First-principles data

Within r2SCAN, Rb2PdCuF6 (Fm-3m) (remark: doubtful: the cells may be in different spin or electronic states, so their differences needn't come from the stated change) is found to have a DOS near E_F (about ±0.2 eV) of 0.244 states/eV per atom.

Within PET-OMat-S+D3(BJ) (machine-learned potential), Ga2MgSb4Si (I-42m) is found to have a bulk modulus of 48 GPa.